Simulation summary

Within HISS, one H atom captured in an O vacancy in a-InGaZnO_x (In:Ga:Zn = 1:1:4) (18 sampled electron trap sites, E_F at the CBM) (remark: a learned potential made the glass; not checked against measurements) is found to have a proportion of sites with equilibrium charge state +1 of 100 %.

Within HSE06 (relaxed in HSE06), amorphous In2O3 containing an H_i defect (23 sampled electron trap sites, E_F at the CBM) (remark: a learned potential made the glass) is found to have a proportion of sites with equilibrium charge state +1 of 100 %.

Within HSE06 (relaxed in HSE06), one H atom captured in an O vacancy in a-InGaZnO_x (In:Ga:Zn = 3:1:1) (19 sampled electron trap sites, E_F at the CBM) (remark: a learned potential made the glass; not checked against measurements) is found to have a proportion of sites with equilibrium charge state +1 of 100 %.

Within r²SCAN, interstitial H in amorphous Ga-Zn oxide (Ga:Zn = 1:2) (28 sampled sites that can trap electrons, Fermi level at the conduction band minimum) (remark: a learned potential made the glass) is found to have a proportion of sites with equilibrium charge state +1 of 100 %.

V_O + 1H defect complex in low-density a-InGaZnO4, ρ = 5.24 g cm⁻³ (24 sampled electron trap sites, E_F at the CBM) was studied in DD-PBE0 (remark: a learned potential made the glass; not checked against measurements), where its proportion of sites with equilibrium charge state +1 equals 54 % and its proportion of sites with equilibrium charge state -1 equals 46 %.

Within r²SCAN, one H atom captured in an O vacancy in a-InGaZnO_x (In:Ga:Zn = 1:2:1) (24 sampled electron trap sites, E_F at the CBM) (remark: a learned potential made the glass; not checked against measurements) is found to have a proportion of sites with equilibrium charge state +1 of 96 % and a proportion of sites with equilibrium charge state -1 of 4 %.

hydrogen interstitial (H_i) in amorphous Ga-Zn oxide with Ga:Zn = 2:1 (32 sampled electron trap sites, E_F at the CBM) was studied in HSE06 (remark: a learned potential made the glass), where its proportion of sites with equilibrium charge state +1 equals 75 % and its proportion of sites with equilibrium charge state -1 equals 25 %.

H_i in a-In-Ga-Zn-O (In:Ga:Zn = 2:1:2) (25 sampled electron trap sites, E_F at the CBM) was studied in HSE06 (relaxed in HSE06) (remark: a learned potential made the glass), where its proportion of sites with equilibrium charge state +1 equals 100 %.

hydrogen interstitial (H_i) in amorphous In-Zn oxide with In:Zn = 1:2 (28 sampled electron trap sites, E_F at the CBM) was studied in HSE06 (remark: a learned potential made the glass), where its proportion of sites with equilibrium charge state +1 equals 100 %.

H_i in a-In-Ga-Zn-O (In:Ga:Zn = 4:1:1) (28 sampled electron trap sites, E_F at the CBM) was studied in DD-PBE0 (remark: a learned potential made the glass), where its proportion of sites with equilibrium charge state +1 equals 100 %.

a V_O filled by one H in amorphous In-Zn-O, In:Zn = 5:1 (12 sampled electron trap sites, E_F at the CBM) was studied in HSE06 (remark: a learned potential made the glass; not checked against measurements), where its proportion of sites with equilibrium charge state +1 equals 100 %.

Within HSE06, an O vacancy holding one H in amorphous Ga2O3 (24 sampled sites that can trap electrons, Fermi level at the conduction band minimum) (remark: a learned potential made the glass; not checked against measurements) is found to have a proportion of sites with equilibrium charge state +1 of 58 % and a proportion of sites with equilibrium charge state -1 of 42 %.

Within r²SCAN, a V_O filled by one H in amorphous In-Zn-O, In:Zn = 1:3 (21 sampled electron trap sites, E_F at the CBM) (remark: a learned potential made the glass; not checked against measurements) is found to have a proportion of sites with equilibrium charge state +1 of 100 %.

H_i in a-In-Ga-Zn-O (In:Ga:Zn = 1:3:6) (32 sampled electron trap sites, E_F at the CBM) was studied in r²SCAN (remark: a learned potential made the glass), where its proportion of sites with equilibrium charge state +1 equals 100 %.

hydrogen interstitial (H_i) in amorphous In-Ga oxide with In:Ga = 1:1 (32 sampled electron trap sites, E_F at the CBM) was studied in r²SCAN (remark: a learned potential made the glass), where its proportion of sites with equilibrium charge state +1 equals 100 %.

H_i in a-In-Ga-Zn-O (In:Ga:Zn = 5:1:3) (24 sampled electron trap sites, E_F at the CBM) was studied in DD-PBE0 (remark: a learned potential made the glass), where its proportion of sites with equilibrium charge state +1 equals 100 %.

one H atom captured in an O vacancy in a-InGaZnO_x (In:Ga:Zn = 1:3:2) (24 sampled electron trap sites, E_F at the CBM) was studied in HSE06 (remark: a learned potential made the glass; not checked against measurements), where its proportion of sites with equilibrium charge state +1 equals 88 % and its proportion of sites with equilibrium charge state -1 equals 12 %.